According to r2SCAN+rVV10, the etch step *Al + *NH + HF(g) + H2O(g) → *Al-F + *NH-H + H2O(g) (HF splitting its H-F bond over Al and NH, with H2O as the proton's relay) on AlN(10-10), with one F on each top Al and one H on each top N (0.93 nm² cell) (remark: the product has a lower form) has a new Al-F bond length in the product of 1.72 angstrom and a new N-H bond length in the product of 1.04 angstrom.